amorphous InGaZnO$_4$, Zn atom (bonded to 4 O; 3.98 Å from the defect) at interstitial H (charge +1; as a hydroxyl; nearest metals Zn at 2.3 Å, Zn at 2.6 Å, Zn at 2.6 Å, Zn at 2.7 Å and Ga at 2.8 Å) by r2SCAN meta-GGA (remark: such values missed their lab check; a learned potential made the glass) => ⁶⁷Zn quadrupolar coupling constant C_Q 15.7 MHz, asymmetry η$_Q$ of the quadrupole coupling tensor 0.54